Simulation summary

- substrate-free Hf0.5Zr0.5O2 film with a thickness of 6 cation layers, cut parallel to the (010) plane of the polar Pca21 crystal, polar axis c, Hf and Zr in alternate planes, with 2 HF taken up on each face per 27 Å² cell: r²SCAN on r²SCAN+rVV10 geometries (remark: not checked against measurements; the bare film is only metastable) total-energy change on adsorption per HF added to the pristine slab (negative if stabilizing) -2.414 eV